DFT results

| compound | space group | method | bulk modulus [GPa] | measured |
|---|---|---|---|---|
| Y₃PtPd₂Sn₃ | P6̄2m | PET-MAD-S 1.6 (machine-learned potential) | 92 | - |
| TaNbCoSi₂ | Imm2 | HSE06 | 237 | - |
| strontium metaantimonate | C2/m | PET-OMAD-S+D3(BJ) (machine-learned potential) | 88 | - |
| In₄Sn₄BiSb₃ | P3m1 | MACE-MPA-0 (machine-learned potential) | 30 | - |
| SrPtTeO₆ | P312 | PBEsol | 104 | - |
| YBiO₂Se | Cmcm | PBEsol | 85 | - |
| Sr₅Zn₂ | C2/c | PET-OMat-S (machine-learned potential) | 16 | - |
| Sc₂ZrCo₃ | P4/mmm | MACE-MPA-0 (machine-learned potential) | 120 | - |
| ScCu₂Si | Cmcm | PET-MAD-S 1.6 (machine-learned potential) | 124 | - |
| Fe3Pt5Co2 | P2/m | MACE-MPA-0 (machine-learned potential) | 216 | - |
| Ca₃MgGe₈O₂₀ | Pm | rigid-ion Morse (force field) | 172 | - |
| L12 triiron aluminide | Pm3̄m | r²SCAN | 170 | Fe3Al (Fm-3m): bulk modulus = 136 GPa (298 K, isothermal) |